Simulation summary

Q: What does r2SCAN ΔSCF give for F_i-Nb_Zr in monoclinic ZrO2 (P2_1/c, monoclinic) (charge 0, atom: O with 1 Nb at 1.92 Å and 2 Zr at 2.16 to 2.24 Å, 1.9 Å from the defect) (remark: such values missed their lab check)?
A: The O 1s core-level shift relative to the same site in the perfect crystal is 0.52 eV, the O 1s core-level binding energy shift relative to the average over O sites in the perfect crystal is 0.30 eV, the O 1s initial-state CLS vs. the equivalent site in defect-free bulk is 0.68 eV and the final-state term of the O 1s CLS (referenced to the equivalent site in the defect-free bulk) is -0.16 eV.

Task: estimate the r2SCAN ΔSCF result for an O atom (of a hydroxyl; neighbours Zn at 1.99 Å (which has 4 O), In at 2.27 Å (6 O), In at 2.36 Å (6 O); H at 0.967 Å; 0.97 Å from the defect) at interstitial H (charge +1; as a hydroxyl; nearest metals Zn at 2.4 Å, In at 2.6 Å, In at 2.7 Å, Zn at 2.9 Å and Zn at 3.0 Å) in amorphous indium gallium zinc oxide with an atomic ratio of In:Ga:Zn = 1:1:2 (remark: a learned potential made the glass; without the cell's charged background, about 0.2 eV higher per unit of positive charge).
Answer: O 1s binding energy relative to the average for oxygen in the defect-free film 1.78 eV

Task: estimate the PBEsol ΔSCF on HSE06+D3(BJ) geometries result for an O atom (bonded to 3 Hf at 2.01 to 2.15 Å; 2.4 Å from the defect's centre; 6.5 Å into the amorphous HfO2 from the other interface) at an O vacancy (charge +2; 5.1 Å into the amorphous HfO2 from the interface) in a stack of a-HfO2 on monolayer MoS2 (remark: atoms' shifts narrowly missed their lab check; one small model of the interface; includes a wider rearrangement of the stack).
Answer: O 1s core-level shift (CLS) referenced to the same atom in the defect-free cell 0.73 eV, initial-state contribution to the O 1s core-level shift relative to the same atom without the defect 0.82 eV and final-state (screening) contribution to the O 1s binding energy shift relative to the same atom in the defect-free structure -0.09 eV

Q: What does HSE06 ΔSCF on r2SCAN+rVV10 geometries give for an O atom (bonded to C; one of 3 alike) of intact adsorbed dicobalt hexacarbonyl tert-butylacetylene on bare α-Al2O3(0001) (coverage 0.73 per nm²) (remark: not checked against measurements; a bond of the surface opens; less sure, as electrons probably drifted into a level that the hole pulls down)?
A: The core-level O 1s binding-energy shift (relative to O bonded to C in gaseous CCTBA) is 0.13 eV.

Q: What does HSE06 ΔSCF give for an O atom (bonded to 2 Si at 1.65 to 1.66 Å with an angle of 142°; 3.0 Å from the defect's centre; 0.1 Å into the Si from the Si/SiO2 interface at the channel's upper face) at interstitial H (charge 0; spin moment 1 μB; 1.3 Å into the amorphous SiO2 from the Si/SiO2 interface at the channel's upper face) in a stack of ZrO2/SiO2 on Si(001) (remark: atoms' shifts narrowly missed their lab check; one small model of the interface; the mean of any spin-split line)?
A: The O 1s core-level shift (CLS) referenced to the same atom in the defect-free cell is -0.03 eV.

Q: What does r2SCAN ΔSCF give for Zr_Si-N_O in α-quartz SiO2 (charge +1, atom: O with 1 N at 1.47 Å, 1 Si at 1.67 Å and 1 Zr at 2.66 Å, 1.4 Å from the defect) (remark: such values missed their lab check)?
A: The O 1s XPS chemical shift relative to the defect-free host is 1.12 eV, the initial-state contribution to the O 1s core-level shift relative to the perfect crystal is 1.84 eV and the ΔE_B(O 1s) due to final-state effects (vs. the pristine host) is -0.72 eV.

Task: estimate the HSE06 ΔSCF result for an O atom (bonded to 3 Zr at 2.00 to 2.58 Å; 2.4 Å from the defect's centre; 5.4 Å into the amorphous ZrO2 from the other interface) at interstitial H (charge -1; 5.2 Å into the amorphous ZrO2 from the interface) in a stack of amorphous ZrO2 on an amorphous Al2O3 substrate (remark: atoms' shifts narrowly missed their lab check; one small model of the interface; includes a wider rearrangement of the stack).
Answer: ΔE_B(O 1s) referenced to the average line position inside the a-ZrO2 layer without the defect -0.54 eV

Task: estimate the HSE06 ΔSCF on r2SCAN+rVV10 geometries result for an O atom (bonded to Mo) of intact adsorbed MoO2Cl2 on bare β-Ga2O3(010) (coverage 0.73 per nm²) (remark: not checked against measurements; the surface is metastable, as it has a lower form; at best metastable, as a reacted form is lower; less sure, as electrons probably drifted into a level that the hole pulls down).
Answer: O 1s core-level shift (CLS) from the line of O bound to Mo in gas-phase MoO2Cl2 -1.35 eV

Q: What does r2SCAN ΔSCF on r2SCAN+rVV10 geometries give for an O atom (in C5HF6O2; bonded to C, and to Hf of the surface) of reacted hexafluoroacetylacetone (enol) (split into C5HF6O2 (on Hf and O) and H (on O)) on clean monoclinic HfO2(001) slab (adsorbed at an areal density of 0.95/nm²) (remark: not checked against measurements; the surface is metastable, as it has a lower form; other products may be lower)?
A: The O 1s chemical shift relative to O bonded to C in gas-phase Hhfac is -1.91 eV, the initial-state part of the O 1s shift (relative to O bonded to C in gaseous Hhfac) is -0.67 eV and the core-hole screening contribution to the O 1s shift relative to O bonded to C in gaseous 1,1,1,5,5,5-hexafluoropentane-2,4-dione is -1.24 eV.

Task: estimate the LAK ΔSCF on r2SCAN geometries result for an O atom (neighbours Ga at 1.83 Å (which has 4 O), Zn at 1.94 Å (4 O), Zn at 2.01 Å (5 O); 1.5 Å from the defect) at an O vacancy (charge +2; the missing O was bonded to 4 Zn; nearest metals Zn at 1.8 Å, Zn at 2.1 Å, Zn at 2.4 Å, Zn at 2.5 Å and Ga at 3.0 Å) in amorphous Ga-Zn oxide (Ga:Zn = 1:1) (remark: not checked against measurements; a learned potential made the glass; without the cell's charged background, about 0.2 eV higher per unit of positive charge).
Answer: O 1s binding energy relative to the average for oxygen in the defect-free film -0.13 eV

Task: estimate the HSE06 ΔSCF on r2SCAN geometries result for an O atom (neighbours In at 2.08 Å (which has 5 O), In at 2.18 Å (5 O), In at 2.24 Å (6 O), In at 2.53 Å (6 O); 1.98 Å from the defect) at an O vacancy (charge +2; the missing O was bonded to 3 In; nearest metals In at 2.0 Å, In at 2.0 Å, In at 2.2 Å, In at 3.4 Å and In at 3.4 Å) in amorphous indium zinc oxide with an atomic In:Zn ratio of 2:1 (remark: not checked against measurements; a learned potential made the glass; without the cell's charged background, about 0.2 eV higher per unit of positive charge).
Answer: O 1s binding energy relative to the average for oxygen in the defect-free film 0.19 eV

Q: What does LAK ΔSCF on r2SCAN geometries give for an O atom (neighbours Ga at 1.83 Å (which has 4 O), Ga at 2.01 Å (6 O), In at 2.11 Å (5 O)) in amorphous indium gallium oxide with an atomic In:Ga ratio of 1:1 (quenched, defect-free, sample ID 5) (remark: not checked against measurements; a learned potential made the glass)?
A: The O 1s binding energy relative to the average for oxygen in the defect-free film is -0.17 eV.

Task: estimate the LAK ΔSCF on r2SCAN geometries result for an O atom (neighbours Zn at 1.84 Å (which has 4 O), In at 2.01 Å (5 O), In at 2.06 Å (5 O); 2.86 Å from the defect) at an O vacancy holding one H (charge +1; as H on metal; the missing O was bonded to 2 In, 1 Ga and 1 Zn; nearest metals Ga at 1.8 Å, Zn at 2.3 Å, In at 2.6 Å, In at 2.9 Å and In at 3.1 Å) in amorphous indium gallium zinc oxide with an atomic ratio of In:Ga:Zn = 3:1:1 (remark: not checked against measurements; a learned potential made the glass; without the cell's charged background, about 0.2 eV higher per unit of positive charge).
Answer: O 1s binding energy relative to the average for oxygen in the defect-free film -0.12 eV

Task: estimate the PBEsol ΔSCF on HSE06 geometries result for an O atom (bonded to 1 Si at 1.62 Å and 1 Sb at 1.98 Å with an angle of 135°; bonded to the added Sb; 1.7 Å into the amorphous SiO2 from the interface) at a Si dangling bond (backed by three O) with Sb in place of the Si (charge 0; 3.0 Å into the amorphous SiO2 from the interface) in a stack of SiO2 on Si(001) (remark: atoms' shifts narrowly missed their lab check; one small model of the interface).
Answer: O 1s core-level shift (CLS) referenced to the same atom in the defect-free cell -0.83 eV, initial-state contribution to the O 1s core-level shift relative to the same atom without the defect -0.25 eV and final-state (screening) contribution to the O 1s binding energy shift relative to the same atom in the defect-free structure -0.58 eV

Q: What does LAK ΔSCF on r2SCAN geometries give for an O atom (of a hydroxyl; neighbours Ga at 1.89 Å (which has 4 O), In at 2.35 Å (6 O), Zn at 2.38 Å (5 O); H at 0.970 Å; 0.97 Å from the defect) at interstitial H (charge +1; as a hydroxyl; nearest metals Ga at 2.4 Å, In at 2.7 Å, Ga at 3.0 Å, Zn at 3.1 Å and Ga at 3.4 Å) in amorphous indium gallium zinc oxide with an atomic ratio of In:Ga:Zn = 1:4:1 (remark: a learned potential made the glass; without the cell's charged background, about 0.2 eV higher per unit of positive charge)?
A: The O 1s binding energy relative to the average for oxygen in the defect-free film is 1.46 eV.

Q: What does HSE06 ΔSCF give for an O atom (bonded to 3 Hf at 2.06 to 2.12 Å; 3.6 Å from the defect's centre; 2.0 Å into the amorphous HfO2 from the interface) at an O vacancy with added H (charge +1; at the interface) in a stack of amorphous HfO2 on an amorphous SiO2 substrate (remark: atoms' shifts narrowly missed their lab check; one small model of the interface)?
A: The ΔE_B(O 1s) referenced to the average line position inside the a-HfO2 layer without the defect is 0.42 eV.

Task: estimate the PBEsol ΔSCF on HSE06 geometries result for an O atom (bonded to 2 Si at 1.64 to 1.65 Å with an angle of 153°; 2.5 Å from the defect's centre; 4.4 Å into the amorphous Si4O5N2 from the other interface) at a Si dangling bond (backed by two N and one O) with added OH (charge 0; 4.2 Å into the amorphous Si4O5N2 from the interface) in a stack of Si4O5N2 on Si(001) (remark: atoms' shifts narrowly missed their lab check; one small model of the interface).
Answer: O 1s core-level shift (CLS) referenced to the same atom in the defect-free cell 0.21 eV, initial-state contribution to the O 1s core-level shift relative to the same atom without the defect 0.26 eV and final-state (screening) contribution to the O 1s binding energy shift relative to the same atom in the defect-free structure -0.05 eV

Task: estimate the LAK ΔSCF on r2SCAN geometries result for an O atom (neighbours In at 2.11 Å (which has 5 O), In at 2.12 Å (6 O), In at 2.15 Å (4 O); 2.46 Å from the defect) at interstitial H (charge -1; as H on metal; nearest metals In at 1.9 Å, In at 2.0 Å, In at 2.6 Å, In at 3.2 Å and In at 3.5 Å) in amorphous In-Zn oxide (In:Zn = 1:1) (remark: not checked against measurements; a learned potential made the glass; usually not the lowest form at this charge; without the cell's charged background, about 0.2 eV higher per unit of positive charge).
Answer: O 1s binding energy relative to the average for oxygen in the defect-free film -0.41 eV

Q: What does r2SCAN ΔSCF give for an O atom (of a hydroxyl; neighbours Zn at 2.08 Å (which has 5 O), In at 2.23 Å (6 O), In at 2.28 Å (7 O); H at 0.973 Å; 0.97 Å from the defect) at interstitial H (charge +1; as a hydroxyl; nearest metals Zn at 2.5 Å, In at 2.7 Å, Zn at 2.7 Å, In at 2.8 Å and Ga at 3.1 Å) in amorphous indium gallium zinc oxide with an atomic ratio of In:Ga:Zn = 2:3:1 (remark: a learned potential made the glass; includes a lasting rearrangement of the glass; without the cell's charged background, about 0.2 eV higher per unit of positive charge)?
A: The O 1s binding energy relative to the average for oxygen in the defect-free film is 1.00 eV.

Task: estimate the HSE06 ΔSCF on r2SCAN geometries result for an O atom (neighbours Ga at 1.91 Å (which has 4 O), Zn at 1.97 Å (4 O), Zn at 2.09 Å (4 O), Zn at 2.21 Å (4 O)) in amorphous gallium zinc oxide with an atomic Ga:Zn ratio of 1:2 (quenched, defect-free, sample ID 5) (remark: not checked against measurements; a learned potential made the glass).
Answer: O 1s binding energy relative to the average for oxygen in the defect-free film -0.12 eV

Q: What does r2SCAN ΔSCF on HSE06 geometries give for an O atom (bonded to 3 Al at 1.83 to 2.13 Å and 1 In at 2.36 Å; 2.3 Å from the defect's centre; 2.0 Å into the amorphous Al2O3 from the interface) at an O vacancy (charge 0; 1.2 Å into the amorphous Al2O3 from the interface) in a stack of amorphous Al2O3 on an amorphous In3GaZn2O8 substrate (remark: atoms' shifts narrowly missed their lab check; one small model of the interface)?
A: The ΔE_B(O 1s) referenced to the average line position inside the a-Al2O3 layer without the defect is 0.28 eV.

Q: What does r2SCAN ΔSCF give for a vacancy of Al next to a vacancy of O in rhombohedral LaAlO3 (R-3c) (charge -3, atom: O with 1 Al at 1.81 Å and 4 La at 2.40 to 2.70 Å, 2.0 Å from the defect) (remark: such values missed their lab check)?
A: The O 1s XPS chemical shift relative to the defect-free host is -1.22 eV, the initial-state contribution to the O 1s core-level shift relative to the perfect crystal is -0.99 eV and the ΔE_B(O 1s) due to final-state effects (vs. the pristine host) is -0.23 eV.

Q: What does HSE06 ΔSCF on r2SCAN geometries give for an O atom (neighbours Ga at 1.87 Å (which has 4 O), In at 2.08 Å (5 O), Zn at 2.08 Å (5 O), In at 2.20 Å (6 O)) in amorphous indium gallium zinc oxide with an atomic ratio of In:Ga:Zn = 3:2:1 (quenched, defect-free, sample ID 8) (remark: not checked against measurements; a learned potential made the glass)?
A: The O 1s binding energy relative to the average for oxygen in the defect-free film is 0.59 eV.

Task: estimate the HSE06 ΔSCF result for an O atom (bonded to 2 Si at 1.64 to 1.68 Å with an angle of 140°; 5.8 Å from the defect's centre; 0.1 Å into the Si from the Si/SiO2 interface at the channel's upper face) at interstitial H (charge -1; 1.4 Å into the amorphous SiO2 from the Si/SiO2 interface at the channel's upper face) in a stack of HfO2/SiO2 on Si(001) (remark: atoms' shifts narrowly missed their lab check; one small model of the interface; includes this model's interface dipole).
Answer: O 1s CLS vs. the average BE in the interior of the defect-free a-SiO2 layer atop the channel -1.42 eV

Q: What does PBEsol ΔSCF on r2SCAN geometries give for O_N-Li_Al in wurtzite AlN (P6_3mc, hexagonal) (charge -1, atom: O with 3 Al at 1.85 to 1.86 Å and 1 Li at 2.18 Å, part of the defect) (remark: such values missed their lab check)?
A: The O 1s core-level binding energy shift relative to substitutional O on the N site in charge state +1 is -1.68 eV.

Task: estimate the LAK ΔSCF on r2SCAN geometries result for an O atom (neighbours Ga at 1.84 Å (which has 4 O), Zn at 1.93 Å (4 O), In at 2.21 Å (6 O); 3.0 Å from the defect) at an O vacancy (charge +2; the missing O was bonded to 1 Ga and 3 Zn; nearest metals Zn at 2.0 Å, Zn at 2.0 Å, Ga at 2.2 Å, Zn at 2.8 Å and Ga at 3.0 Å) in amorphous indium gallium zinc oxide with an atomic ratio of In:Ga:Zn = 1:3:6 (remark: not checked against measurements; a learned potential made the glass; includes a lasting rearrangement of the glass; without the cell's charged background, about 0.2 eV higher per unit of positive charge).
Answer: O 1s binding energy relative to the average for oxygen in the defect-free film -0.43 eV

Task: estimate the HSE06 ΔSCF on HSE06+D3(BJ) geometries result for an O atom (bonded to 1 O at 1.46 Å and 3 Hf at 2.09 to 2.29 Å; 1.5 Å from the defect's centre; 2.4 Å into the amorphous HfO2 from the interface) at an O dangling bond (backed by three Hf) (charge +1; 1.5 Å into the amorphous HfO2 from the interface) in a stack of amorphous HfO2 on monolayer WS2 (remark: atoms' shifts narrowly missed their lab check; one small model of the interface; the defect has rebonded away from its first site).
Answer: O 1s core-level shift (CLS) referenced to the same atom in the defect-free cell 3.51 eV

Q: What does LAK ΔSCF on r2SCAN geometries give for an O atom (neighbours In at 2.16 Å (which has 6 O), In at 2.16 Å (6 O), In at 2.18 Å (6 O), In at 2.19 Å (5 O); 3.65 Å from the defect) at an O vacancy (charge +2; the missing O was bonded to 2 In and 1 Ga; nearest metals Ga at 2.1 Å, In at 2.4 Å, In at 2.4 Å, Zn at 2.9 Å and In at 3.5 Å) in amorphous indium gallium zinc oxide with an atomic ratio of In:Ga:Zn = 10:1:1 (remark: not checked against measurements; a learned potential made the glass; without the cell's charged background, about 0.2 eV higher per unit of positive charge)?
A: The O 1s binding energy relative to the average for oxygen in the defect-free film is -0.24 eV.

Task: estimate the PBEsol ΔSCF on r2SCAN geometries result for an O atom (bonded to 3 Hf at 2.04 to 2.28 Å; 3.4 Å from the defect's centre; 5.2 Å into the amorphous HfO2 from the electrode's outer plane) at N on O's site (2.4 Å into the amorphous HfO2 from the electrode's outer plane) in a stack of amorphous HfO2 sandwiched between TiN(001) electrodes (remark: atoms' shifts narrowly missed their lab check; one small model of the interface; the stack has a lower, rebuilt form; includes a wider rearrangement of the stack).
Answer: O 1s core-level shift (CLS) referenced to the same atom in the defect-free cell 0.50 eV, initial-state contribution to the O 1s core-level shift relative to the same atom without the defect 0.48 eV and final-state (screening) contribution to the O 1s binding energy shift relative to the same atom in the defect-free structure 0.02 eV

Task: estimate the HSE06 ΔSCF on r2SCAN+rVV10 geometries result for an O atom (bonded to H and C, and to Zn of the surface; donating an H bond to O) of intact adsorbed iPrOH on hydroxylated wurtzite ZnO(0001) with a bridging OH density of 5.6 × 10¹⁴ cm⁻² (adsorbed at an areal density of 0.92/nm²) (remark: not checked against measurements; the slab has an unscreened polarization field; at best metastable, as a reacted form is lower; a bond of the surface opens).
Answer: ΔBE of O 1s with respect to O bonded to H and C in isolated gas-phase iPrOH -3.21 eV

Q: What does r2SCAN ΔSCF on HSE06 geometries give for an O atom (bonded to 3 Al at 1.75 to 1.99 Å; 1.8 Å into the amorphous Al2O3 from the interface) in a stack of amorphous HfO2 on an amorphous Al2O3 substrate (remark: atoms' shifts narrowly missed their lab check; one small model of the interface)?
A: The O 1s XPS peak shift towards higher binding energy from the average position inside the amorphous Al2O3 is 0.16 eV.

Task: estimate the RPBE ΔSCF on r2SCAN+rVV10 geometries result for an O atom (in CO; bonded to C; O-C 1.18 Å) of reacted Cr(CO)6 (split into C4CrO4 (on Rh) and 2 × CO (on Rh)) on bare Rh(111) (coverage 1.01 per nm²) (remark: not checked against measurements; other products may be lower).
Answer: O 1s binding energy shift relative to O bonded to C in gas-phase Cr(CO)6 (work function of the adsorbate-free surface added) -4.33 eV